Calculated properties

1. carborundum (SiC) in R3m, (11-20) slab, 7.7 Å film: PBEsol mean distance to the nearest neighbour 1.750 Å, distance between the film's outermost nuclei 6.405 Å, shortest distance between two atoms 1.359 Å
2. Sc2InN3, (001) slab, about 10 Å thick ({110} on the underlying cubic axes): HSE06 ionization energy 4.2 eV
3. NbZn3, (111) slab, about 9 Å thick, with Ir for the outermost Zn: LDA density of states within about 0.2 eV of the Fermi level 0.703 states/eV per atom
4. ZnN2H4Se in P21, Cu_Zn center, 1 in 4: r2SCAN (remark: doubtful: the cell isn't fully relaxed) net spin moment of the cell 0.333 μB, largest spin moment on one atom 0.181 μB
5. Ru7Au in C2/m, close pair: TPSS (remark: doubtful: it includes the strain energy of another functional's geometry) interaction energy of the pair (negative for attraction) -0.290 eV
6. HgZn5Te6 in Cm: r2SCAN theoretical smallest direct gap 1.297 eV
7. indium monoarsenide (InAs), (110) slab, about 9 Å thick, with N for the outermost As: PBE+D4 theoretical band gap 0.2 eV
8. LaMn2Si2 in I4/mmm, neutral Si-on-Mn antisite, 25-atom cell, from the pure elements: PET-OMat-S (machine-learned potential) defect formation energy 0.6 eV
9. chalcopyrite CuGaSe2 in I-42d, (110) surface, 3.9 Å film: HSE06 ionization energy 6.2 eV
10. Ti2NbMoN4 in P3m1, Nb_Ti^{0} center (site 1 of 2), 32-atom cell: PBEsol density of states within about 0.4 eV of the Fermi level 0.500 states/eV per atom
11. BiSb3Se2Te4 in Pm, sheet, 1 layer: PBE+D3(BJ) cleavage energy 0.5 J/m2
12. Sn2ZnO3 in C2/m: HSE06@PBE theoretical band gap 2.0 eV